Calculated properties

With AM05, we obtain for an Ag atom occupying a Ni lattice site (AgNi) in rhombohedral Al3NiTa2 (space group R-3m) (1 in 4) an electronic density of states near the Fermi level (within about 0.4 eV) of 0.491 states/eV per atom.
With PET-OMAD-S (machine-learned potential), we obtain for BaCaZn (space group P4/nmm) (remark: without LO-TO splitting) a highest optical phonon frequency at Γ of 163 1/cm.